Computed values

At the HSE06 ΔSCF on r2SCAN+rVV10 geometries level, a surface Hf atom (bonded to 6 O, and to C of the adsorbate; 1.1 Å below the adsorbate-free surface's top heavy atom) beside intact adsorbed CO on clean (-111) face of HfO2 in the monoclinic phase (adsorbed at a surface density of 0.76 × 10¹⁴ per cm²) (remark: its lab check passed, but had no case like this; its calibration, in a metal, may not carry over; less sure for a transition metal in a compound) shows a core-level Hf 4f7/2 binding energy (from the vacuum level of the adsorbate-free surface, calibrated to one measured line) of 21.82 eV.